Simulation summary

At the PBE0-D3(BJ)//ωB97X-D3(BJ) level, the gas-phase abstraction Cu(P(CH3)3)Cp + CH3 → Cu(P(CH2)(CH3)2)Cp + CH4 (remark: the same calculation in ωB97M-V missed its lab check on activation energies) shows a ΔH‡(298 K) relative to separated reactants on the doublet surface of 34.1 kJ mol⁻¹. According to PBE0-D3(BJ)//ωB97X-D3(BJ), the gas-phase silylation Co(tmeda)Cl2 + SiHCl3 → Co(SiCl3)(tmeda)Cl + HCl (tmeda: tetramethylethylenediamine) (remark: not checked against measurements) has a transition-state enthalpy relative to the free reactants at 298 K for the quartet pathway of 136.4 kJ mol⁻¹. At the r2SCAN-D4//ωB97X-D3(BJ) level, the gas-phase abstraction Sc(Me-amd)Cp2 + OH → Sc(CH3NC(CH2)NCH3)Cp2 + H2O (Me-amd: N,N'-dimethylacetamidinate) (remark: the same calculation in ωB97M-V missed its lab check on activation energies) shows a ΔH‡(298 K) relative to separated reactants on the doublet surface of -33.0 kJ mol⁻¹. According to ωB97M-V//ωB97X-D3(BJ), the formation of Ru(C2H5)Cl2I(CO)2 from RuCl2(CO)2 and CH3CH2I by gas-phase oxidative addition (remark: this method missed its lab check on activation energies; backside and radical paths weren't searched) has an activation enthalpy at 298 K relative to the separated reactants on the singlet surface of 27.7 kJ mol⁻¹. According to PW6B95-D3(BJ)//ωB97X-D3(BJ), the vapor-phase conversion of AlH2(CH3) and SiH4 into AlH3 and SiH3CH3 by exchange of ligands (remark: not checked against measurements) has an activation enthalpy at 298 K relative to the separated reactants on the singlet surface of 80.6 kJ mol⁻¹. At the CCSD(T)//ωB97X-D3(BJ) level, the reaction of GaClF2 with HCl to form GaCl2F and HF in the gas phase (remark: the same calculation in ωB97M-V missed its lab check on activation energies; its basis overbinds saddles with such heavy atoms, so the barrier is probably too low) shows an activation enthalpy at 298 K relative to the separated reactants on the singlet surface of -26.6 kJ mol⁻¹. According to ωB97M-V//ωB97X-D3(BJ), the vapor-phase conversion of RuOF4 and SiH(CH3)3 into RuH(O)F3 and SiF(CH3)3 by exchange of ligands (remark: not checked against measurements; a lower saddle may exist) has an activation enthalpy at 298 K relative to the separated reactants on the singlet surface of 18.2 kJ mol⁻¹. At the PBE0-D3(BJ)//ωB97X-D3(BJ) level, the gas-phase abstraction Ti(N(CH3)2)2Cl2 + NH2 → Ti(CH3NCH2)(N(CH3)2)Cl2 + NH3 (remark: the same calculation in ωB97M-V missed its lab check on activation energies) shows a ΔH‡(298 K) relative to separated reactants on the doublet surface of -9.5 kJ mol⁻¹. At the PW6B95-D3(BJ)//ωB97X-D3(BJ) level, the reaction of SiBr3Cl with HCl to form SiBr2Cl2 and HBr in the gas phase (remark: the same calculation in ωB97M-V missed its lab check on activation energies) shows an activation enthalpy at 298 K relative to the separated reactants on the singlet surface of 154.2 kJ mol⁻¹. At the ωB97M-V//ωB97X-D3(BJ) level, the gas-phase protolysis ScCp2Cl + HCOOH → Sc(HCOO)Cp2 + HCl (remark: this method missed its lab check on activation energies) shows an activation enthalpy at 298 K relative to the separated reactants on the singlet surface of -29.0 kJ mol⁻¹. At the ωB97M-V//ωB97X-D3(BJ) level, the vapor-phase conversion of TaBr5 and SiH(CH3)3 into TaHBr4 and SiBr(CH3)3 by exchange of ligands (remark: not checked against measurements) shows an activation enthalpy at 298 K relative to the separated reactants on the singlet surface of 37.7 kJ mol⁻¹. According to PW6B95-D3(BJ)//ωB97X-D3(BJ), the reaction of B(CH3)(OCH3)2 with CH3OH to form B(OCH3)3 and CH4 in the gas phase (remark: the same calculation in ωB97M-V missed its lab check on activation energies) has an activation enthalpy at 298 K relative to the separated reactants on the singlet surface of 140.1 kJ mol⁻¹. According to PBE0-D3(BJ)//ωB97X-D3(BJ), the gas-phase ligand exchange Sn(CH3)Cl3 + Al(CH3)3 → Sn(CH3)2Cl2 + Al(CH3)2Cl (remark: not checked against measurements) has an activation enthalpy at 298 K relative to the separated reactants on the singlet surface of -7.1 kJ mol⁻¹. At the ωB97M-V//ωB97X-D3(BJ) level, the reaction of Si(OCH3)4 with HCOOH to form Si(OCH3)3(OCHO) and CH3OH in the gas phase (remark: this method missed its lab check on activation energies) shows an activation enthalpy at 298 K relative to the separated reactants on the singlet surface of 29.5 kJ mol⁻¹. At the CCSD(T)//ωB97X-D3(BJ) level, the gas-phase protolysis SiHCl2F + HF → SiHClF2 + HCl (remark: the same calculation in ωB97M-V missed its lab check on activation energies) shows an activation enthalpy at 298 K relative to the separated reactants on the singlet surface of 110.5 kJ mol⁻¹. At the r2SCAN-D4//ωB97X-D3(BJ) level, the gas-phase ligand exchange RuOF4 + HN(CH3)2 → RuO(N(CH3)2)F3 + HF (remark: the same calculation in ωB97M-V missed its lab check on activation energies) shows an activation enthalpy at 298 K relative to the separated reactants on the singlet surface of -74.6 kJ mol⁻¹. At the r2SCAN-D4//ωB97X-D3(BJ) level, the reaction of RuH(O)F3 with H2 to form RuH2(O)F2 and HF in the gas phase (remark: the same calculation in ωB97M-V missed its lab check on activation energies; a species has a lower, rearranged form) shows an activation enthalpy at 298 K relative to the separated reactants on the singlet surface of 94.1 kJ mol⁻¹. According to CCSD(T)//ωB97X-D3(BJ), SiH2(N(CH3)2)(OH) + H2O → SiH(N(CH3)2)(OH)2 + H2 (gas phase) (remark: the same calculation in ωB97M-V missed its lab check on activation energies) has an activation enthalpy at 298 K relative to the separated reactants on the singlet surface of 123.0 kJ mol⁻¹. At the ωB97M-V//ωB97X-D3(BJ) level, the reaction of Mo(CH3O)2F4 with CH3OH to form Mo(CH3O)3F3 and HF in the gas phase (remark: this method missed its lab check on activation energies) shows an activation enthalpy at 298 K relative to the separated reactants on the singlet surface of 38.3 kJ mol⁻¹. According to ωB97M-V//ωB97X-D3(BJ), the gas-phase protolysis ReF6 + (CH3)3CNH2 → Re((CH3)3CNH)F5 + HF (remark: this method missed its lab check on activation energies; strong spin-orbit coupling is left out) has a ΔH‡(298 K) relative to separated reactants on the doublet surface of 46.0 kJ mol⁻¹. According to PBE0-D3(BJ)//ωB97X-D3(BJ), the vapor-phase conversion of BBr3 and SiH2I2 into BBr2I and SiH2BrI by exchange of ligands (remark: not checked against measurements) has an activation enthalpy at 298 K relative to the separated reactants on the singlet surface of 94.6 kJ mol⁻¹. According to PW6B95-D3(BJ)//ωB97X-D3(BJ), the vapor-phase conversion of WOF4 and Ga(CH3)3 into WO(CH3)F3 and Ga(CH3)2F by exchange of ligands (remark: not checked against measurements; a lower saddle may exist) has an activation enthalpy at 298 K relative to the separated reactants on the singlet surface of 6.9 kJ mol⁻¹. According to ωB97M-V//ωB97X-D3(BJ), the reaction of Al(C2H5)(NH2)2 with NH3 to form Al(NH2)3 and C2H6 in the gas phase (remark: this method missed its lab check on activation energies) has an activation enthalpy at 298 K relative to the separated reactants on the singlet surface of 43.4 kJ mol⁻¹. At the PW6B95-D3(BJ)//ωB97X-D3(BJ) level, the gas-phase protolysis NbH3Cp2 + CH3OH → NbH3(CH3O)Cp + CpH (remark: the same calculation in ωB97M-V missed its lab check on activation energies) shows an activation enthalpy at 298 K relative to the separated reactants on the singlet surface of 152.8 kJ mol⁻¹. At the PBE0-D3(BJ)//ωB97X-D3(BJ) level, the reaction of Ru(NH2)2F3 with NH3 to form Ru(NH2)3F2 and HF in the gas phase (remark: the same calculation in ωB97M-V missed its lab check on activation energies) shows a ΔH‡(298 K) relative to separated reactants on the doublet surface of -0.5 kJ mol⁻¹. According to r2SCAN-D4//ωB97X-D3(BJ), the reaction of WClF5 with HCl to form WCl2F4 and HF in the gas phase (remark: the same calculation in ωB97M-V missed its lab check on activation energies) has an activation enthalpy at 298 K relative to the separated reactants on the singlet surface of 89.8 kJ mol⁻¹. According to PBE0-D3(BJ)//ωB97X-D3(BJ), the gas-phase oxidative addition MoHCp(CO)2 + H2O → MoH2Cp(OH)(CO)2 (remark: the same calculation in ωB97M-V missed its lab check on activation energies) has an activation enthalpy at 298 K relative to the separated reactants on the singlet surface of 26.9 kJ mol⁻¹. According to ωB97M-V//ωB97X-D3(BJ), the gas-phase protolysis Cu(iPr-amd) + (CH3)2NNH2 → Cu(CH3N(CH3)NH) + HiPr-amd (HiPr-amd: N,N'-diisopropylacetamidine, iPr-amd: N,N'-diisopropylacetamidinate) (remark: this method missed its lab check on activation energies; the saddle lies below the separated products) has an activation enthalpy at 298 K relative to the separated reactants on the singlet surface of -81.4 kJ mol⁻¹. According to r2SCAN-D4//ωB97X-D3(BJ), the gas-phase addition Mo((CH3)3CN)2Cl2 + H2O → Mo((CH3)3CNH)((CH3)3CN)(OH)Cl2 (remark: not checked against measurements) has an activation enthalpy at 298 K relative to the separated reactants on the singlet surface of 31.9 kJ mol⁻¹. According to ωB97M-V//ωB97X-D3(BJ), the reaction of BCl2OH with H2O to form BCl(OH)2 and HCl in the gas phase (remark: this method missed its lab check on activation energies) has an activation enthalpy at 298 K relative to the separated reactants on the singlet surface of 41.4 kJ mol⁻¹. According to r2SCAN-D4//ωB97X-D3(BJ), the vapor-phase conversion of WBr5 and SiH2Cl2 into WBr4Cl and SiH2BrCl by exchange of ligands (remark: not checked against measurements; strong spin-orbit coupling is left out) has a ΔH‡(298 K) relative to separated reactants on the doublet surface of 61.5 kJ mol⁻¹. At the r2SCAN-D4//ωB97X-D3(BJ) level, the gas-phase protolysis Sn(CH3)3(NH2) + NH3 → Sn(CH3)2(NH2)2 + CH4 (remark: the same calculation in ωB97M-V missed its lab check on activation energies) shows an activation enthalpy at 298 K relative to the separated reactants on the singlet surface of 141.6 kJ mol⁻¹.